{"formula": "Pb4Gd3BiO14", "sg": "R-3m", "xc": "r²SCAN", "E_f [eV atom⁻¹]": -1.99}
{"formula": "LiLaPdGe2", "sg": "I-4m2", "xc": "r²SCAN", "E_f [eV atom⁻¹]": -0.83}
{"formula": "SrAg2MnS4", "sg": "I-42m", "xc": "r²SCAN", "E_f [eV atom⁻¹]": -0.88}
{"formula": "CaMn2Cl6", "sg": "C2/m", "xc": "r2SCAN+U+rVV10", "E_f [eV atom⁻¹]": -1.98}